Calculated properties

## intermetallic FeGa (space group #194)
DFT (r2SCAN) results
crystallographic density Dx: 7.91 g cm⁻³
decomposition energy (negative if stable): 59 meV/atom
E_coh: 3.81 eV per atom
electronic DOS g(EF): 0.29 per eV per atom

## Cs2SrSnI6 (cesium strontium tin iodide) (space group #31)
DFT (r2SCAN) results
crystallographic density Dx: 4.37 g cm⁻³
decomposition energy (negative if stable): -1 meV/atom
E_coh: 2.89 eV per atom

## intermetallic Mn2CuHg (space group #225)
DFT (r2SCAN) results
crystallographic density Dx: 9.87 g cm⁻³
decomposition energy (negative if stable): 147 meV/atom
E_coh: 2.65 eV per atom
electronic DOS g(EF): 0.54 per eV per atom

## Ti2FeN (space group P4/nmm)
DFT (r2SCAN) results
crystallographic density Dx: 6.02 g cm⁻³
decomposition energy (negative if stable): 52 meV/atom
E_coh: 5.78 eV per atom
electronic DOS g(EF): 0.46 per eV per atom

## Ba2ZnMoO6 (barium zinc molybdenum oxide) (space group #166)
DFT (r2SCAN) results
crystallographic density Dx: 6.39 g cm⁻³
decomposition energy (negative if stable): 31 meV/atom
E_coh: 5.38 eV per atom

## CsPbBSe3 (space group P63/mmc)
r2SCAN+rVV10 results
crystallographic density Dx: 5.23 g cm⁻³
decomposition energy (negative if stable): 145 meV/atom
E_coh: 3.65 eV per atom

## Li4O3 (space group R3m)
DFT (r2SCAN) results
crystallographic density Dx: 2.20 g cm⁻³
decomposition energy (negative if stable): 22 meV/atom
E_coh: 3.82 eV per atom
electronic DOS g(EF): 0.08 per eV per atom

## Hg2Te (mercury telluride) (space group #156)
r2SCAN+rVV10 results
crystallographic density Dx: 9.18 g cm⁻³
decomposition energy (negative if stable): 12 meV/atom
E_coh: 1.42 eV per atom
electronic DOS g(EF): 0.11 per eV per atom

## intermetallic BaPbSn (space group #11)
r2SCAN+rVV10 results
crystallographic density Dx: 7.09 g cm⁻³
decomposition energy (negative if stable): 3 meV/atom
E_coh: 3.61 eV per atom
electronic DOS g(EF): 0.02 per eV per atom

## FeNiSi (space group Pnma), no spin
DFT (r2SCAN) results
crystallographic density Dx: 7.51 g cm⁻³
E_coh: 4.85 eV per atom
electronic DOS g(EF): 0.815 per eV per atom

## Pt4Ge5 (platinum germanide) (space group #31)
DFT (r2SCAN) results
crystallographic density Dx: 12.26 g cm⁻³
decomposition energy (negative if stable): 19 meV/atom
E_coh: 5.10 eV per atom
electronic DOS g(EF): 0.31 per eV per atom

## BaZnSbTe4 (space group #14)
r2SCAN+rVV10 results
crystallographic density Dx: 5.75 g cm⁻³
decomposition energy (negative if stable): 42 meV/atom
E_coh: 3.17 eV per atom

## CuGaSi2 (copper gallium silicide) (space group #12)
DFT (r2SCAN) results
crystallographic density Dx: 4.53 g cm⁻³
decomposition energy (negative if stable): 63 meV/atom
E_coh: 4.01 eV per atom
electronic DOS g(EF): 0.17 per eV per atom

## Cu2ZnO2 (space group P1)
DFT (r2SCAN) results
crystallographic density Dx: 6.06 g cm⁻³
decomposition energy (negative if stable): 145 meV/atom
E_coh: 3.81 eV per atom

## ZnNiCr4Te8 (zinc nickel chromium telluride) (space group #216)
DFT (r2SCAN) results
crystallographic density Dx: 6.31 g cm⁻³
decomposition energy (negative if stable): 21 meV/atom
E_coh: 3.15 eV per atom
electronic DOS g(EF): 0.44 per eV per atom

## Cu3Si3B2 (space group #1), spin-unpolarized
DFT (r2SCAN) results
crystallographic density Dx: 4.82 g cm⁻³
E_coh: 4.69 eV per atom
electronic DOS g(EF): 0.167 per eV per atom

## Ca7La2Sm2O9 (calcium lanthanum samarium oxide) (space group #139)
DFT (r2SCAN) results
crystallographic density Dx: 5.10 g cm⁻³
decomposition energy (negative if stable): 32 meV/atom
electronic DOS g(EF): 0.12 per eV per atom

## WNiB (tungsten nickel boride) (space group #189)
DFT (r2SCAN) results
crystallographic density Dx: 13.65 g cm⁻³
E_coh: 6.55 eV per atom
electronic DOS g(EF): 0.577 per eV per atom

## intermetallic MnFeAl2 (space group #139)
DFT (r2SCAN) results
crystallographic density Dx: 5.11 g cm⁻³
decomposition energy (negative if stable): -7 meV/atom
E_coh: 4.06 eV per atom
electronic DOS g(EF): 0.47 per eV per atom

## BaAcZrNbON4 (space group #99)
DFT (r2SCAN) results
crystallographic density Dx: 7.20 g cm⁻³
decomposition energy (negative if stable): 183 meV/atom
E_coh: 6.09 eV per atom
electronic DOS g(EF): 0.15 per eV per atom

## SrLaCuN2 (strontium lanthanum copper nitride) (space group #107)
DFT (r2SCAN) results
crystallographic density Dx: 5.90 g cm⁻³
decomposition energy (negative if stable): -12 meV/atom
E_coh: 4.79 eV per atom

## CuGa2VN4 (space group I-42m)
DFT (r2SCAN) results
crystallographic density Dx: 5.76 g cm⁻³
decomposition energy (negative if stable): 152 meV/atom
E_coh: 4.69 eV per atom

## V2O5 (vanadium oxide) (space group #15)
r2SCAN+rVV10 results
crystallographic density Dx: 3.15 g cm⁻³
E_coh: 5.91 eV per atom
experiment: V2O5 (Pmmn): cohesive energy = 5.56 eV per atom; V2O5 (rhombic, Pmmn): density = 3.357 g/cm³ (291 K)

## intermetallic NiGa (space group #12)
DFT (r2SCAN) results
crystallographic density Dx: 8.08 g cm⁻³
E_coh: 4.11 eV per atom
electronic DOS g(EF): 0.394 per eV per atom